Relaxed structures from a DFT study of Os on Au's site at the 1/2⟨110⟩ 60° dislocation in Au (Fm-3m)

They can include metastable forms and reference structures, such as a clean host or a free molecule. Learned potentials proposed many of the starting structures, and made any amorphous part.

The defect in the dipole's cell (Au629Os), relaxed in PBEsol with the first 426 atoms held:
630
Lattice="43.9403 0 -0.7218 1.2405 28.2963 0.7132 0 0 8.6613" pbc="T T T"
Au 30.898 0.944 -0.379
Au 36.045 0.956 -0.277
Au 27.482 3.318 -0.309
Au 32.586 3.256 -0.284
Au 22.343 3.484 -0.265
Au 42.462 10.467 -0.264
Au 44.093 12.923 -0.321
Au 37.706 3.279 -0.156
Au 29.203 5.614 -0.243
Au 34.266 5.583 -0.192
Au 24.117 5.735 -0.234
Au 30.933 7.942 -0.177
Au 25.957 8.037 -0.189
Au 40.888 8.031 -0.162
Au 37.557 10.347 -0.157
Au 39.202 12.779 -0.186
Au 40.848 15.215 -0.201
Au 42.473 17.647 -0.219
Au 41.219 1.049 -0.068
Au 39.33 5.637 -0.109
Au 35.922 7.942 -0.146
Au 32.637 10.303 -0.128
Au 27.719 10.375 -0.126
Au 29.42 12.727 -0.066
Au 34.316 12.698 -0.105
Au 35.974 15.122 -0.09
Au 37.597 17.567 -0.061
Au 42.842 3.41 -0.025
Au 31.095 15.093 -0.016
Au 32.749 17.485 0.031
Au 39.181 20.022 -0.03
Au 34.386 19.933 0.081
Au 32.21 22.332 0.143
Au 37.485 22.38 0.122
Au 33.931 24.628 0.185
Au 3.418 10.666 0.269
Au 39.146 24.696 0.317
Au 30.442 26.945 0.264
Au 35.608 26.94 0.29
Au 1.867 8.208 0.388
Au 1.799 15.387 0.369
Au 40.818 26.998 0.543
Au 42.774 22.468 0.58
Au 0.494 5.775 0.713
Au 44.384 24.811 0.692
Au 2.457 1.239 0.805
Au 4.097 3.591 0.917
Au 33.466 0.942 1.093
Au 28.332 0.979 1.065
Au 7.662 1.351 1.085
Au 30.035 3.273 1.136
Au 35.143 3.259 1.212
Au 24.919 3.391 1.15
Au 19.751 3.582 1.217
Au 31.735 5.588 1.218
Au 26.666 5.664 1.198
Au 21.545 5.822 1.233
Au 5.761 5.899 1.224
Au 43.357 8.107 1.224
Au 40.011 10.398 1.245
Au 41.647 12.837 1.196
Au 43.294 15.285 1.17
Au 38.634 0.983 1.28
Au 9.334 3.659 1.262
Au 14.542 3.7 1.284
Au 36.798 5.597 1.295
Au 16.305 5.97 1.303
Au 33.429 7.931 1.283
Au 28.44 7.978 1.257
Au 38.409 7.977 1.301
Au 23.492 8.119 1.263
Au 18.646 8.322 1.307
Au 30.175 10.324 1.317
Au 35.1 10.313 1.308
Au 36.76 12.731 1.304
Au 38.409 15.168 1.304
Au 40.026 17.601 1.315
Au 41.597 20.023 1.274
Au 43.805 1.14 1.448
Au 40.27 3.332 1.357
Au 41.872 5.698 1.374
Au 11.007 5.981 1.366
Au 9.122 8.33 1.445
Au 13.89 8.419 1.369
Au 31.869 12.694 1.362
Au 33.537 15.089 1.395
Au 35.174 17.517 1.433
Au 10.721 10.801 1.496
Au 36.775 19.988 1.486
Au 4.005 22.616 1.545
Au 2.067 27.171 1.468
Au 5.866 10.718 1.619
Au 7.485 13.149 1.627
Au 9.132 15.587 1.625
Au 32.012 19.907 1.557
Au 7.477 20.34 1.625
Au 34.857 22.341 1.558
Au 31.326 24.63 1.641
Au 5.604 24.982 1.56
Au 7.237 27.334 1.633
Au 4.296 8.295 1.67
Au 4.246 15.476 1.737
Au 5.88 17.917 1.686
Au 2.531 20.204 1.712
Au 40.108 22.419 1.679
Au 36.535 24.66 1.654
Au 33.023 26.926 1.703
Au 0.971 10.565 1.813
Au 2.598 13.026 1.765
Au 0.98 17.745 1.847
Au 38.207 26.967 1.826
Au 41.772 24.726 1.986
Au 43.414 27.073 2.108
Au 1.488 3.501 2.22
Au 3.093 5.848 2.314
Au 5.052 1.319 2.366
Au 30.898 0.944 2.508
Au 36.045 0.956 2.61
Au 10.262 1.38 2.627
Au 27.482 3.318 2.578
Au 32.586 3.256 2.603
Au 22.343 3.484 2.622
Au 6.723 3.623 2.591
Au 29.203 5.614 2.644
Au 42.462 10.467 2.623
Au 44.093 12.923 2.566
Au 44.024 20.101 2.555
Au 37.706 3.279 2.731
Au 11.938 3.695 2.737
Au 17.148 3.66 2.698
Au 34.266 5.583 2.695
Au 24.117 5.735 2.653
Au 18.942 5.908 2.709
Au 30.933 7.942 2.711
Au 35.922 7.942 2.741
Au 25.957 8.037 2.698
Au 40.888 8.031 2.725
Au 21.054 8.219 2.725
Au 37.557 10.347 2.73
Au 39.202 12.779 2.701
Au 40.848 15.215 2.687
Au 42.473 17.647 2.668
Au 41.219 1.049 2.819
Au 39.33 5.637 2.779
Au 8.383 5.939 2.796
Au 13.651 5.997 2.784
Au 11.514 8.386 2.846
Au 16.263 8.397 2.781
Au 32.637 10.303 2.759
Au 27.719 10.375 2.761
Au 29.42 12.727 2.821
Au 34.316 12.698 2.782
Au 35.974 15.122 2.797
Au 37.597 17.567 2.826
Au 42.842 3.41 2.863
Au 13.146 10.839 2.897
Au 31.095 15.093 2.871
Au 32.749 17.485 2.918
Au 39.181 20.022 2.857
Au 1.439 22.538 2.922
Au 3.031 24.902 2.941
Au 6.713 8.3 2.967
Au 8.297 10.752 2.992
Au 9.92 13.196 3.019
Au 34.386 19.933 2.969
Au 32.21 22.332 3.03
Au 37.485 22.38 3.009
Au 6.548 22.679 3.028
Au 4.653 27.264 2.984
Au 5.044 13.1 3.134
Au 6.69 15.538 3.118
Au 8.333 17.971 3.086
Au 4.998 20.283 3.091
Au 33.931 24.628 3.072
Au 8.168 25.039 3.072
Au 3.418 10.666 3.156
Au 3.428 17.845 3.199
Au 39.146 24.696 3.204
Au 30.442 26.945 3.151
Au 35.608 26.94 3.177
Au 9.827 27.364 3.191
Au 1.867 8.208 3.275
Au 1.799 15.387 3.256
Au 40.818 26.998 3.43
Au 42.774 22.468 3.467
Au 0.494 5.775 3.6
Au 44.384 24.811 3.579
Au 2.457 1.239 3.692
Au 4.097 3.591 3.804
Au 33.466 0.942 3.98
Au 28.332 0.979 3.952
Au 7.662 1.351 3.972
Au 30.035 3.273 4.023
Au 24.919 3.391 4.037
Au 35.143 3.259 4.099
Au 19.751 3.582 4.104
Au 9.334 3.659 4.149
Au 31.735 5.588 4.105
Au 26.666 5.664 4.085
Au 21.545 5.822 4.12
Au 5.761 5.899 4.111
Au 28.44 7.978 4.144
Au 43.357 8.107 4.111
Au 40.011 10.398 4.132
Au 41.647 12.837 4.083
Au 43.294 15.285 4.057
Au 38.634 0.983 4.167
Au 40.27 3.332 4.244
Au 14.542 3.7 4.171
Au 36.798 5.597 4.182
Au 16.305 5.97 4.191
Au 33.429 7.931 4.17
Au 38.409 7.977 4.188
Au 23.492 8.119 4.15
Au 18.646 8.322 4.194
Au 30.175 10.324 4.204
Au 35.1 10.313 4.195
Au 31.869 12.694 4.249
Au 36.76 12.731 4.191
Au 38.409 15.168 4.191
Au 40.026 17.601 4.202
Au 41.597 20.023 4.161
Au 43.805 1.14 4.335
Au 41.872 5.698 4.261
Au 11.007 5.981 4.253
Au 9.122 8.33 4.332
Au 13.89 8.419 4.257
Au 33.537 15.089 4.282
Au 35.174 17.517 4.32
Au 10.721 10.801 4.383
Au 32.012 19.907 4.444
Au 36.775 19.988 4.373
Au 34.857 22.341 4.445
Au 4.005 22.616 4.433
Au 5.604 24.982 4.447
Au 2.067 27.171 4.355
Au 5.866 10.718 4.506
Au 7.485 13.149 4.514
Au 9.132 15.587 4.512
Au 7.477 20.34 4.512
Au 31.326 24.63 4.528
Au 36.535 24.66 4.541
Au 7.237 27.334 4.52
Au 4.296 8.295 4.557
Au 4.246 15.476 4.624
Au 5.88 17.917 4.573
Au 2.531 20.204 4.599
Au 40.108 22.419 4.566
Au 33.023 26.926 4.59
Au 0.971 10.565 4.7
Au 2.598 13.026 4.652
Au 0.98 17.745 4.734
Au 38.207 26.968 4.713
Au 41.772 24.726 4.873
Au 43.414 27.073 4.996
Au 1.488 3.501 5.107
Au 3.093 5.848 5.201
Au 5.052 1.319 5.253
Au 30.898 0.944 5.395
Au 44.024 20.101 5.442
Au 36.045 0.956 5.497
Au 10.262 1.38 5.514
Au 27.482 3.318 5.465
Au 32.586 3.256 5.49
Au 22.343 3.484 5.51
Au 6.723 3.623 5.478
Au 29.203 5.614 5.531
Au 24.117 5.735 5.54
Au 42.462 10.467 5.51
Au 44.093 12.923 5.453
Au 37.706 3.279 5.618
Au 11.938 3.695 5.624
Au 17.148 3.66 5.586
Au 34.266 5.583 5.582
Au 18.942 5.908 5.596
Au 30.933 7.942 5.598
Au 35.922 7.942 5.628
Au 25.957 8.037 5.586
Au 40.888 8.031 5.612
Au 21.054 8.219 5.612
Au 32.637 10.303 5.647
Au 37.557 10.347 5.617
Au 27.719 10.375 5.648
Au 39.202 12.779 5.588
Au 40.848 15.215 5.574
Au 42.473 17.647 5.555
Au 41.219 1.049 5.706
Au 39.33 5.637 5.666
Au 8.383 5.94 5.683
Au 13.651 5.997 5.671
Au 11.514 8.386 5.733
Au 16.263 8.397 5.668
Au 29.42 12.727 5.709
Au 34.316 12.698 5.669
Au 35.974 15.122 5.685
Au 37.597 17.567 5.713
Au 39.181 20.022 5.744
Au 42.842 3.41 5.75
Au 13.145 10.839 5.784
Au 31.095 15.093 5.758
Au 32.749 17.485 5.805
Au 1.439 22.538 5.809
Au 3.031 24.902 5.828
Au 6.713 8.3 5.855
Au 8.297 10.752 5.879
Au 9.92 13.196 5.906
Au 34.386 19.933 5.856
Au 32.21 22.332 5.917
Au 37.485 22.38 5.896
Au 6.548 22.679 5.916
Au 4.653 27.264 5.871
Au 3.418 10.666 6.043
Au 5.044 13.1 6.021
Au 6.69 15.538 6.005
Au 8.333 17.971 5.973
Au 4.998 20.283 5.978
Au 33.931 24.628 5.959
Au 8.168 25.039 5.959
Au 30.442 26.945 6.038
Au 1.799 15.387 6.143
Au 3.428 17.845 6.086
Au 39.146 24.696 6.091
Au 35.608 26.94 6.064
Au 9.827 27.364 6.078
Au 1.867 8.208 6.162
Au 40.818 26.998 6.317
Au 42.774 22.468 6.354
Au 0.494 5.775 6.487
Au 44.384 24.811 6.466
Au 2.457 1.239 6.579
Au 4.097 3.591 6.692
Au 28.332 0.979 6.839
Au 33.466 0.942 6.867
Au 7.662 1.351 6.859
Au 30.035 3.273 6.91
Au 24.919 3.391 6.925
Au 43.294 15.285 6.944
Au 35.143 3.259 6.987
Au 19.751 3.582 6.991
Au 9.334 3.659 7.037
Au 31.735 5.588 6.992
Au 26.666 5.664 6.973
Au 21.545 5.822 7.007
Au 5.761 5.899 6.998
Au 28.44 7.978 7.031
Au 23.492 8.119 7.038
Au 43.357 8.107 6.999
Au 40.011 10.398 7.019
Au 41.647 12.837 6.971
Au 41.597 20.023 7.048
Au 38.634 0.983 7.053
Au 40.27 3.332 7.131
Au 14.542 3.7 7.058
Au 36.798 5.597 7.069
Au 41.872 5.698 7.149
Au 11.007 5.981 7.14
Au 16.305 5.97 7.078
Au 33.429 7.931 7.057
Au 38.409 7.977 7.075
Au 18.646 8.322 7.081
Au 13.89 8.419 7.144
Au 30.175 10.324 7.091
Au 35.1 10.313 7.083
Au 31.869 12.694 7.136
Au 36.76 12.731 7.079
Au 38.409 15.168 7.079
Au 40.026 17.601 7.09
Au 43.805 1.14 7.223
Au 9.122 8.33 7.219
Au 33.537 15.089 7.17
Au 35.174 17.517 7.208
Au 2.067 27.171 7.242
Au 10.721 10.801 7.27
Au 32.012 19.907 7.332
Au 36.775 19.988 7.26
Au 34.857 22.341 7.333
Au 4.005 22.616 7.32
Au 5.604 24.982 7.334
Au 4.296 8.295 7.444
Au 5.866 10.718 7.393
Au 7.485 13.149 7.402
Au 9.132 15.587 7.399
Au 7.477 20.34 7.399
Au 31.326 24.63 7.415
Au 36.535 24.66 7.429
Au 7.237 27.334 7.407
Au 2.598 13.026 7.539
Au 4.246 15.476 7.511
Au 5.88 17.917 7.461
Au 2.531 20.204 7.486
Au 40.108 22.419 7.454
Au 33.023 26.926 7.478
Au 0.971 10.565 7.586
Au 0.98 17.745 7.621
Au 38.207 26.967 7.601
Au 41.772 24.726 7.76
Au 43.414 27.073 7.883
Au 1.488 3.502 7.994
Au 5.052 1.319 8.14
Au 3.093 5.848 8.088
Au 44.024 20.101 8.33
Au 10.262 1.38 8.401
Au 6.723 3.623 8.365
Au 11.938 3.695 8.511
Au 17.148 3.66 8.472
Au 18.942 5.908 8.483
Au 21.054 8.219 8.499
Au 8.383 5.939 8.569
Au 13.651 5.997 8.558
Au 11.514 8.386 8.62
Au 16.263 8.397 8.555
Au 6.713 8.3 8.741
Au 13.146 10.839 8.671
Au 1.439 22.538 8.695
Au 3.031 24.902 8.715
Au 8.297 10.752 8.766
Au 9.92 13.196 8.793
Au 6.548 22.679 8.802
Au 8.168 25.039 8.846
Au 4.653 27.264 8.757
Au 5.044 13.1 8.908
Au 6.69 15.538 8.892
Au 8.333 17.971 8.86
Au 4.998 20.283 8.865
Au 3.428 17.845 8.973
Au 9.827 27.364 8.965
Au 25.759 1.046 -0.359
Au 20.596 1.244 -0.284
Au 24.538 12.892 -0.034
Au 26.216 15.229 0.038
Au 21.35 15.465 0.079
Au 27.898 17.573 0.101
Au 23.071 17.77 0.147
Au 29.632 19.94 0.148
Au 18.198 18.009 0.168
Au 24.824 20.121 0.204
Os 19.928 20.295 0.223
Au 26.918 22.433 0.222
Au 28.717 24.678 0.231
Au 21.719 22.564 0.27
Au 23.503 24.837 0.306
Au 25.262 27.089 0.328
Au 20.109 27.287 0.397
Au 23.18 1.141 1.118
Au 18.012 1.333 1.193
Au 12.85 1.398 1.217
Au 25.274 10.452 1.324
Au 20.418 10.673 1.361
Au 15.573 10.834 1.417
Au 26.975 12.796 1.394
Au 22.106 13.01 1.43
Au 12.358 13.235 1.534
Au 17.241 13.205 1.472
Au 28.652 15.143 1.457
Au 23.784 15.337 1.507
Au 18.918 15.565 1.536
Au 30.322 17.504 1.512
Au 14.026 15.639 1.565
Au 25.48 17.675 1.575
Au 20.615 17.929 1.591
Au 10.791 18.009 1.619
Au 15.724 18.015 1.606
Au 27.24 20.023 1.624
Au 22.359 20.216 1.644
Au 12.463 20.393 1.639
Au 17.483 20.36 1.642
Au 29.553 22.366 1.627
Au 9.081 22.722 1.625
Au 24.316 22.515 1.694
Au 19.223 22.627 1.692
Au 14.141 22.739 1.705
Au 26.112 24.759 1.712
Au 10.732 25.062 1.704
Au 27.855 27.005 1.733
Au 20.949 24.937 1.772
Au 15.842 25.058 1.785
Au 22.683 27.195 1.809
Au 12.409 27.381 1.824
Au 17.545 27.348 1.858
Au 25.761 1.048 2.528
Au 20.597 1.245 2.602
Au 15.432 1.386 2.658
Au 22.841 10.559 2.782
Au 17.998 10.773 2.829
Au 24.537 12.893 2.854
Au 19.676 13.125 2.894
Au 14.799 13.239 2.944
Au 26.216 15.229 2.927
Au 21.348 15.476 2.961
Au 11.576 15.625 3.033
Au 16.47 15.607 2.993
Au 27.897 17.573 2.99
Au 23.045 17.797 3.034
Au 29.632 19.941 3.034
Au 18.163 17.95 3.065
Au 13.256 18.026 3.051
Au 24.815 20.123 3.085
Au 19.93 20.295 3.086
Au 9.966 20.378 3.069
Au 14.977 20.39 3.09
Au 26.922 22.433 3.109
Au 11.615 22.739 3.112
Au 28.718 24.679 3.118
Au 21.774 22.615 3.168
Au 16.686 22.713 3.157
Au 23.532 24.862 3.192
Au 18.404 24.994 3.217
Au 13.291 25.069 3.204
Au 25.271 27.099 3.214
Au 20.108 27.288 3.282
Au 14.98 27.381 3.298
Au 23.182 1.143 4.006
Au 18.012 1.33 4.08
Au 12.851 1.399 4.103
Au 25.273 10.455 4.212
Au 20.419 10.673 4.246
Au 15.573 10.831 4.304
Au 26.976 12.795 4.281
Au 22.104 13.018 4.318
Au 28.653 15.142 4.343
Au 12.357 13.234 4.421
Au 17.24 13.196 4.362
Au 23.778 15.347 4.39
Au 18.918 15.542 4.426
Au 30.322 17.504 4.399
Au 14.022 15.635 4.454
Au 25.469 17.68 4.459
Au 20.611 17.902 4.496
Au 10.793 18.01 4.506
Au 15.708 18.011 4.496
Au 27.238 20.022 4.51
Au 12.468 20.395 4.525
Au 17.461 20.353 4.548
Au 29.558 22.365 4.514
Au 9.083 22.722 4.512
Au 22.38 20.227 4.552
Au 24.336 22.518 4.583
Au 14.153 22.736 4.589
Au 19.226 22.659 4.602
Au 26.121 24.764 4.6
Au 10.732 25.063 4.591
Au 27.859 27.007 4.622
Au 20.952 24.954 4.66
Au 15.849 25.052 4.669
Au 22.687 27.202 4.697
Au 17.546 27.346 4.742
Au 12.408 27.382 4.71
Au 25.761 1.049 5.416
Au 20.596 1.245 5.49
Au 15.433 1.385 5.546
Au 22.841 10.558 5.669
Au 17.998 10.772 5.717
Au 24.537 12.898 5.74
Au 19.678 13.12 5.784
Au 14.799 13.239 5.832
Au 26.216 15.231 5.81
Au 21.347 15.479 5.862
Au 11.576 15.626 5.921
Au 16.47 15.608 5.882
Au 27.896 17.575 5.873
Au 23.045 17.797 5.928
Au 13.256 18.026 5.942
Au 18.164 17.953 5.93
Au 29.633 19.941 5.921
Au 24.815 20.124 5.985
Au 19.928 20.306 6.023
Au 9.966 20.378 5.956
Au 14.976 20.39 5.99
Au 26.923 22.434 5.995
Au 21.775 22.616 6.033
Au 11.616 22.74 5.997
Au 16.687 22.713 6.049
Au 28.719 24.678 6.006
Au 23.532 24.863 6.081
Au 18.403 24.996 6.119
Au 13.291 25.07 6.087
Au 25.272 27.098 6.103
Au 20.108 27.285 6.172
Au 14.979 27.385 6.184
Au 23.181 1.139 6.894
Au 18.013 1.331 6.967
Au 12.849 1.4 6.99
Au 25.274 10.455 7.098
Au 20.419 10.672 7.133
Au 15.573 10.832 7.192
Au 26.976 12.797 7.167
Au 22.106 13.012 7.202
Au 28.653 15.143 7.23
Au 12.358 13.235 7.309
Au 17.241 13.203 7.251
Au 23.784 15.34 7.276
Au 14.026 15.638 7.342
Au 18.918 15.561 7.315
Au 30.321 17.504 7.285
Au 25.48 17.676 7.342
Au 20.613 17.935 7.402
Au 10.792 18.01 7.393
Au 15.725 18.017 7.385
Au 27.241 20.022 7.396
Au 12.464 20.395 7.412
Au 29.554 22.364 7.401
Au 9.081 22.722 7.398
Au 22.36 20.223 7.458
Au 17.482 20.365 7.454
Au 24.316 22.516 7.473
Au 19.22 22.633 7.51
Au 14.144 22.74 7.472
Au 26.113 24.759 7.489
Au 20.948 24.936 7.549
Au 10.732 25.063 7.478
Au 27.855 27.005 7.509
Au 15.842 25.061 7.55
Au 22.682 27.194 7.587
Au 17.545 27.349 7.63
Au 12.409 27.381 7.597
Au 15.432 1.384 8.434
Au 22.841 10.557 8.555
Au 17.998 10.773 8.604
Au 19.677 13.122 8.669
Au 14.801 13.246 8.719
Au 11.577 15.626 8.808
Au 16.484 15.634 8.768
Au 13.256 18.026 8.827
Au 9.966 20.378 8.843
Au 14.965 20.391 8.872
Au 11.613 22.74 8.885
Au 16.652 22.734 8.936
Au 18.396 25.003 9.001
Au 13.29 25.069 8.976
Au 14.978 27.383 9.071

The defect in the perfect supercell (Au242Os), relaxed in PBEsol with the first 39 atoms held:
243
Lattice="22.5026 0 1.4436 12.5015 21.2157 1.4436 0 0 8.6613" pbc="T T T"
Au 7.501 7.072 1.444
Au 9.168 9.429 1.444
Au 8.334 4.715 2.887
Au 10.001 7.072 2.887
Au 6.667 9.429 2.887
Au 11.668 9.429 2.887
Au 26.67 9.429 2.887
Au 18.336 11.787 2.887
Au 23.336 11.787 2.887
Au 20.002 14.144 2.887
Au 21.669 16.501 2.887
Au 7.501 7.072 4.331
Au 9.168 9.429 4.331
Au 20.836 11.787 4.331
Au 22.503 14.144 4.331
Au 8.334 4.715 5.774
Au 10.001 7.072 5.774
Au 6.667 9.429 5.774
Au 11.668 9.429 5.774
Au 26.67 9.429 5.774
Au 18.336 11.787 5.774
Au 23.336 11.787 5.774
Au 20.002 14.144 5.774
Au 21.669 16.501 5.774
Au 7.501 7.072 7.218
Au 9.168 9.429 7.218
Au 20.836 11.787 7.218
Au 22.503 14.144 7.218
Au 8.334 4.715 8.661
Au 10.001 7.072 8.661
Au 6.667 9.429 8.661
Au 11.668 9.429 8.661
Au 26.67 9.429 8.661
Au 18.336 11.787 8.661
Au 23.336 11.787 8.661
Au 20.002 14.144 8.661
Au 21.669 16.501 8.661
Au 20.836 11.787 10.105
Au 22.503 14.144 10.105
Au 2.474 -0.001 1.439
Au 7.498 0 1.445
Au 12.507 0 1.445
Au 19.183 2.313 1.427
Au 4.164 2.353 1.442
Au 9.166 2.356 1.445
Au 14.166 2.354 1.447
Au 5.834 4.712 1.443
Au 10.835 4.713 1.444
Au 15.834 4.715 1.448
Au 12.502 7.07 1.443
Au 17.503 7.065 1.444
Au 14.168 9.429 1.444
Au 10.835 11.789 1.444
Au 15.835 11.786 1.444
Au 12.499 14.152 1.445
Au 14.166 16.503 1.451
Au 4.989 0 2.889
Au 10.002 0 2.888
Au 15.025 0 2.882
Au 20.005 -0.002 2.866
Au 16.677 2.348 2.885
Au 1.673 2.355 2.889
Au 6.663 2.355 2.888
Au 11.67 2.355 2.889
Au 21.678 2.369 2.906
Au 3.335 4.713 2.887
Au 13.335 4.712 2.889
Au 18.341 4.688 2.881
Au 23.336 4.717 2.887
Au 5.001 7.071 2.887
Au 15.003 7.069 2.888
Au 20 7.067 2.886
Au 25.002 7.071 2.888
Au 16.669 9.426 2.889
Au 21.669 9.428 2.887
Au 8.336 11.788 2.887
Au 13.334 11.79 2.888
Au 28.337 11.787 2.887
Au 10.003 14.149 2.887
Au 14.999 14.147 2.888
Au 25.004 14.146 2.887
Au 30.004 14.146 2.886
Au 11.661 16.527 2.887
Au 16.666 16.503 2.889
Au 26.672 16.506 2.887
Au 31.669 16.512 2.89
Au 13.32 18.869 2.889
Au 18.333 18.861 2.89
Au 23.336 18.861 2.89
Au 28.346 18.865 2.888
Au 33.317 18.894 2.874
Au 30.046 21.21 2.872
Au 2.476 0 4.342
Au 7.498 0 4.332
Au 12.512 0 4.332
Au 22.484 0.007 4.338
Au 19.177 2.343 4.334
Au 4.162 2.354 4.333
Au 9.167 2.356 4.33
Au 14.177 2.35 4.333
Au 5.833 4.713 4.331
Au 10.834 4.714 4.33
Au 15.841 4.706 4.331
Au 20.831 4.722 4.332
Au 12.502 7.071 4.331
Au 17.506 7.058 4.33
Au 22.502 7.075 4.332
Au 14.169 9.428 4.33
Au 19.168 9.426 4.331
Au 24.17 9.431 4.332
Au 10.836 11.79 4.331
Au 15.835 11.788 4.331
Au 25.838 11.789 4.33
Au 17.501 14.145 4.33
Au 27.503 14.146 4.331
Au 12.497 14.157 4.333
Au 14.16 16.51 4.335
Au 19.169 16.503 4.331
Au 24.169 16.504 4.332
Au 29.166 16.498 4.332
Au 15.824 18.865 4.332
Au 20.835 18.86 4.333
Au 25.84 18.863 4.331
Au 30.825 18.844 4.351
Au 4.992 0 5.775
Au 10.002 0 5.775
Au 15.026 -0.001 5.785
Au 20 0.002 5.808
Au 16.68 2.347 5.782
Au 1.657 2.352 5.779
Au 6.665 2.355 5.773
Au 11.669 2.355 5.773
Au 21.678 2.373 5.765
Au 3.331 4.711 5.777
Au 13.335 4.713 5.773
Au 18.342 4.689 5.781
Au 23.339 4.718 5.775
Au 4.999 7.07 5.775
Au 15.004 7.07 5.773
Au 20 7.067 5.777
Au 25.002 7.071 5.776
Au 16.67 9.426 5.774
Au 21.667 9.428 5.775
Au 8.335 11.788 5.775
Au 13.335 11.789 5.773
Au 28.337 11.786 5.774
Au 10.003 14.149 5.777
Au 14.999 14.147 5.773
Au 25.003 14.145 5.775
Au 30.004 14.142 5.775
Au 11.66 16.527 5.787
Au 16.667 16.503 5.773
Au 26.667 16.503 5.777
Au 31.675 16.495 5.778
Au 13.323 18.868 5.785
Au 18.332 18.861 5.774
Au 23.338 18.861 5.776
Au 28.328 18.86 5.778
Au 33.325 18.874 5.781
Au 30.018 21.211 5.779
Au 2.485 -0.002 7.223
Au 7.498 0 7.219
Au 12.507 0.001 7.218
Au 17.541 0.002 7.244
Au 22.461 0 7.242
Au 19.184 2.321 7.241
Au 4.164 2.354 7.219
Au 9.166 2.356 7.217
Au 14.167 2.354 7.215
Au 5.833 4.713 7.219
Au 10.835 4.713 7.216
Au 15.835 4.715 7.214
Au 20.835 4.704 7.221
Au 12.502 7.071 7.217
Au 17.504 7.064 7.217
Au 22.501 7.068 7.22
Au 14.169 9.43 7.218
Au 19.168 9.427 7.219
Au 24.17 9.429 7.218
Au 10.835 11.789 7.217
Au 15.835 11.786 7.217
Au 25.837 11.788 7.218
Au 17.501 14.145 7.217
Au 27.504 14.145 7.22
Au 12.499 14.15 7.218
Au 14.167 16.502 7.218
Au 19.168 16.504 7.218
Au 24.169 16.503 7.219
Au 29.169 16.499 7.221
Au 30.825 18.848 7.21
Au 15.835 18.861 7.218
Au 20.835 18.86 7.218
Au 25.838 18.862 7.222
Au 4.993 0 8.664
Au 10.002 0.001 8.661
Au 15.016 0.002 8.663
Au 21.643 2.317 8.665
Au 1.656 2.351 8.662
Au 6.667 2.355 8.661
Au 11.667 2.356 8.661
Au 16.65 2.37 8.665
Au 3.329 4.712 8.661
Au 13.335 4.712 8.661
Au 18.336 4.7 8.662
Au 23.322 4.694 8.662
Au 4.999 7.071 8.662
Au 15.002 7.071 8.661
Au 20.001 7.067 8.662
Au 24.999 7.067 8.662
Au 16.669 9.426 8.662
Au 21.669 9.427 8.662
Au 8.335 11.788 8.661
Au 13.334 11.789 8.662
Au 28.338 11.789 8.662
Au 10.002 14.149 8.662
Au 15.001 14.144 8.661
Au 25.004 14.146 8.662
Au 30.006 14.15 8.664
Au 11.665 16.516 8.666
Au 16.667 16.503 8.662
Au 26.673 16.505 8.665
Au 31.672 16.515 8.668
Au 13.352 18.845 8.666
Au 18.335 18.86 8.663
Au 23.335 18.861 8.663
Au 28.345 18.864 8.667
Au 33.323 18.897 8.688
Au 20.831 4.7 10.104
Au 22.499 7.066 10.104
Au 19.169 9.427 10.106
Au 24.169 9.427 10.105
Au 25.836 11.787 10.105
Au 17.501 14.145 10.104
Au 27.506 14.149 10.106
Au 19.167 16.503 10.106
Au 24.17 16.504 10.106
Au 29.182 16.521 10.108
Au 15.835 18.861 10.112
Au 20.836 18.86 10.107
Au 25.838 18.862 10.107
Au 30.861 18.893 10.107
Os 32.504 21.213 10.108
Au 34.964 21.21 11.531
